| compound | space group | functional | Voigt–Reuss–Hill shear modulus [GPa] | modulus of elasticity (Hill average) [GPa] | stiffness matrix element C11 [GPa] | stiffness matrix element C12 [GPa] | stiffness matrix element C13 [GPa] | stiffness matrix element C33 [GPa] |
|---|---|---|---|---|---|---|---|---|
| LaFe₁₂ | I4/mmm | PET-OMat-S (machine-learned potential) | 52.83 | 129.5 | 160.7 | 37.98 | 38.20 | 157.1 |
| Pb2HgSSe2 | I4mm | PET-OMAD-S (machine-learned potential) | 18.40 | 49.62 | 76.08 | 46.81 | 36.52 | 99.33 |